Computed values

OH-terminated amorphous MoO3 (4.1 groups/nm², a model for natively oxidized Mo) relative to OH-terminated amorphous SiO2 (4.1 groups/nm²), initial uptake of methoxo(methyl)bis(methylcyclopentadienyl)hafnium with no inhibitor, p_precursor = 10 Pa by transition-state theory on HSE06-D3(BJ)//r2SCAN+rVV10 (no better than guessing on published processes) (remark: r2SCAN+rVV10 missed its lab check on sticking probabilities; first steps on ideal surfaces, not a film's selectivity; one patch of a glass that a learned potential made; the reference surface relaxed to a lower form; the slab has a lower form; this approach missed its lab check on selectivity; uptake on oxidised Mo is rough) -> log10 of the uptake rate on oxidised Mo over that on SiO2 (150 °C) -0.1, log10 of the uptake rate on oxidised Mo over that on SiO2 (250 °C) -0.7, log10 of the uptake rate on oxidised Mo over that on SiO2 (350 °C) -0.8